Computed values

Q: What does ωB97X-D3(BJ) give for the entrance-channel complex of the gas-phase WOCl<sub>4</sub> + HCOOH → W(HCOO)(OH)Cl<sub>4</sub> addition (2S+1 = 1)?
A: The H–O distance (bond broken in the reaction) is 0.99 angstrom, the Mayer bond order of the H–O bond broken in the reaction is 0.89, the W–O separation for the bond created by the reaction is 2.36 angstrom, the Mayer bond order of the W–O bond formed in the reaction is 0.26, the H–O separation for the bond created by the reaction is 4.54 angstrom and the Mayer bond order of the H–O bond formed in the reaction is 0.00.

Q: What does rev-vdW-DF2 give for one H atom filling a single Ir vacancy 3.5 Å beneath the Si-terminated (011) facet of IrSi (b < a < c, H relaxed to the side of the vacancy, includes forming the vacancy)?
A: The Δz of H from the topmost clean-surface atoms (positive outward) is -3.72 angstrom, the off-site relaxation distance of hydrogen is 1.28 angstrom, the shortest H–Ir distance is 1.66 angstrom, the shortest H–Si distance is 1.91 angstrom, the q<sub>Bader</sub>(H) is -0.19 e and the max. host atom displacement is 0.53 angstrom.